First-principles data

[r2SCAN+U] (100)-oriented schafarzikite-type MnSb2O4 surface, SbO2-terminated, with Sb beneath: outer atoms move out from slab middle (O) = 0.33 Å, outer atoms move out from slab middle (Sb) = 0.28 Å